Q: What does r2SCAN with HSE06 band edges give for interstitial H in Cs2UO2(P2O7) (Pmmn) (in the growth that favours it most)?
A: The formation energy with Fermi level at valence band top (charge +1) is -2.12 eV, the formation energy with Fermi level at valence band top (charge 0) is 0.83 eV and the formation energy with Fermi level at valence band top (charge -1) is 6.04 eV.

Task: estimate the hybrid DFT (HSE06) result for the monoclinic Ge2O6Ti(11-1) surface (C2/c) (terminated by O over Ge, from the bulk band edges).
Answer: electron affinity 4.3 eV

Q: What does hybrid DFT (HSE06) give for the orthorhombic Ba3S5Si(100) surface (Pnma) (terminated by Ba over S and 2 S, from the bulk band edges)?
A: The ionization potential is 4.8 eV.

Q: What does r2SCAN+U give for the rhombohedral F3Mo(01-12) surface (R-3c) (terminated by a half-occupied layer of F over F and Mo, from the bulk band edges)?
A: The electron affinity is 2.9 eV.

Q: What does r2SCAN+rVV10 with HSE06 band edges give for C on P's site in Ba2CaAl2P4 (C2/m) (site 4i at 0.21 0 0.17, in the growth that favours it most)?
A: The formation energy with Fermi level in mid gap is 1.92 eV.

Task: estimate the hybrid DFT (HSE06) result for the rhombohedral ordered BaTe0.5Se0.5(10-11) surface (R-3m) (terminated by a half-occupied layer of Se over Ba, from the bulk band edges).
Answer: ionization potential 5.2 eV

Task: estimate the hybrid DFT (HSE06) result for Cl on O's site next to Si on Zr's site in monoclinic ZrO2 (P21/c) (remark: Cl_O–Si_Zr(+5) can rearrange into a lower defect; Cl_O–Si_Zr(+5) may not be converged; the host may rearrange around Cl_O–Si_Zr(+5)).
Answer: metastable transition level above valence band (+5/+4) 0.30 eV and metastable transition level below conduction band (+5/+4) 4.91 eV

Task: estimate the hybrid DFT (HSE06) result for the orthorhombic BaCu2Ge2O7(001) surface (Pnma) (terminated by 2 O over 2 Cu, from the bulk band edges).
Answer: ionization potential 7.0 eV

Task: estimate the hybrid DFT (HSE06) result for a F dopant on an O site (FO) in tetragonal AgKO (I4/mmm).
Answer: transition level above valence band (+1/0) 2.01 eV, transition level below conduction band (+1/0) 0.93 eV, transition level above valence band (0/-1) 2.42 eV and transition level below conduction band (0/-1) 0.52 eV

Q: What does hybrid DFT (HSE06) give for the monoclinic AgInSSe(11-1) surface (Cc) (terminated by Ag over S, from the bulk band edges)?
A: The ionization potential is 6.2 eV.

Q: What does hybrid DFT (HSE06) give for the (201) surface of calcium ferrite-type MgAl2O4 (Pnma) (ending in Al over O, from the bulk band edges)?
A: The ionization potential is 8.8 eV.

Task: estimate the DFT (r2SCAN) result for the tetragonal Ba3O12SrTi4(110) surface (I4mm) (terminated by a half-occupied layer of O over Ba2Ti2O2, from the bulk band edges).
Answer: ionization potential 6.0 eV

Q: What does r2SCAN+rVV10 give for the orthorhombic BaGa2Sb2(201) surface (Pnma) (terminated by Sb over Ba and Ga)?
A: The surface energy is 0.7 J/m².

Task: estimate the r2SCAN+rVV10 with HSE06 band edges result for Bi vacancy in Ca2Bi2Se5 (P-3m1) (in the growth that favours it most) (remark: further charges may be stable).
Answer: formation energy with Fermi level at valence band top (charge +1) 1.22 eV, formation energy with Fermi level at valence band top (charge 0) 2.25 eV, formation energy with Fermi level at valence band top (charge -1) 2.77 eV and formation energy with Fermi level at valence band top (charge -3) 3.38 eV

Task: estimate the hybrid DFT (HSE06) result for the monoclinic O6PdSe2(011) surface (P2_1/c) (terminated by O over Se and O, from the bulk band edges).
Answer: electron affinity 7.0 eV

Q: What does DFT (r2SCAN) give for the hexagonal Hf3NiSb2Ti3(10-10) surface (P-62m) (terminated by Hf over Sb)?
A: The surface energy is 1.6 J/m².

Task: estimate the DFT (r2SCAN) result for the tetragonal P2Rh2Sr(103) surface (I4/mmm) (terminated by Rh over P).
Answer: outer atoms move out from slab middle (Rh) -0.36 Å

Task: estimate the r2SCAN with HSE06 band edges result for a F self-interstitial (F_i) in tetragonal CaF6LiTm (P4_2nm) (at the allowed chemical potentials that minimize its formation energy).
Answer: formation energy with Fermi level at valence band top (charge +1) 0.29 eV, formation energy with Fermi level at valence band top (charge 0) 1.76 eV and formation energy with Fermi level at valence band top (charge -1) 2.75 eV

Task: estimate the DFT (r2SCAN) result for the (110) face of kusachiite (Bi2CuO4) (terminated by a half-occupied layer of Bi over 2 O).
Answer: outer atoms move out from slab middle (Bi) -0.49 Å

Task: estimate the DFT (r2SCAN) result for the hexagonal Al6B5F3O15(10-10) surface (P6_3/m) (terminated by a half-occupied layer of F over 2 O).
Answer: surface energy 1.2 J/m²

Task: estimate the r2SCAN+rVV10 result for a neutral Hg monovacancy (VHg) in monoclinic CdHg2S3 (Cc) (under Hg-rich growth conditions, 4a site at x = 0.0, y = 0.08, z = -0.0).
Answer: formation energy 2.3 eV

Task: estimate the r2SCAN with HSE06 band edges result for a Cl dopant on an O site (ClO) in triclinic Ag2O7W2 (P-1) (Wyckoff 2i, at 0.17 0.51 0.7 in direct coordinates).
Answer: transition level above valence band (+1/0) 2.12 eV and transition level below conduction band (+1/0) 0.74 eV

Task: estimate the DFT (r2SCAN) result for the hexagonal AuCaSb(10-10) surface (P6_3mc) (terminated by AuSb over 2 Ca).
Answer: surface energy 0.9 J/m²

Q: What does r2SCAN with HSE06 band edges give for a H interstitial defect (H_i) in monoclinic O8Sr2Zr3 (C2/m)?
A: The transition level above valence band (+1/-1) is 4.17 eV and the transition level below conduction band (+1/-1) is 1.33 eV.

Q: What does DFT (r2SCAN) give for the tetragonal Ge2PrRh2(103) surface (I4/mmm) (terminated by Rh over Ge)?
A: The outer atoms move out from slab middle (Rh) is -0.37 Å.

Q: What does DFT (r2SCAN) give for the orthorhombic O13P4Y2(010) surface (C222_1) (terminated by 2 O over P2O2)?
A: The surface energy is 0.9 J/m².

Q: What does DFT (r2SCAN) give for the orthorhombic Al2Fe(001) surface (Fddd) (terminated by Al2Fe over Al2Fe)?
A: The moment within spheres of topmost atoms (Fe) is 2.42 μB.

Task: estimate the r2SCAN+rVV10 with HSE06 band edges result for a N dopant on a Se site (NSe) in triclinic ordered GeSe0.75S0.25 (P-1) (Wyckoff 2i, at 0.3 0.81 0.85 in direct coordinates) (remark: further charges may be stable).
Answer: transition level above valence band (0/-1) 0.16 eV and transition level below conduction band (0/-1) 1.29 eV

Task: estimate the r2SCAN with HSE06 band edges result for interstitial H in Mg2GeO4 (Fd-3m) (in the growth that favours it most).
Answer: formation energy with Fermi level at valence band top (charge +1) -1.52 eV and formation energy with Fermi level at valence band top (charge -1) 7.20 eV

Task: estimate the r2SCAN+rVV10 with HSE06 band edges result for a Ti dopant on a vanadium site (Ti_V) in αII-O5PV (remark: further charges may be stable).
Answer: emission width at 300 K (electron capture at charge 0) 0.74 eV

Task: estimate the r2SCAN with HSE06 band edges result for an O monovacancy (VO) in orthorhombic Ba2O4Si (Pnma) (4c position, (x, y, z) = (0.49, 0.25, 0.58), growth chemical potentials minimizing the defect's E_form) (remark: further charges may be stable; From another starting structure this defect rearranged the whole cell, so a lower form exists, its energies are upper limits, and its levels may be wrong).
Answer: formation energy with Fermi level at valence band top (charge +1) -2.52 eV, formation energy with Fermi level at valence band top (charge 0) 0.73 eV, formation energy with Fermi level at valence band top (charge -1) 6.69 eV and formation energy with Fermi level at valence band top (charge -2) 12.72 eV

Q: What does r2SCAN with HSE06 band edges give for a Ge monovacancy (VGe) in tetragonal AlCuGeS4 (I-4) (at the allowed chemical potentials that minimize its formation energy) (remark: further charges may be stable)?
A: The formation energy with Fermi level at valence band top (charge -4) is 11.85 eV.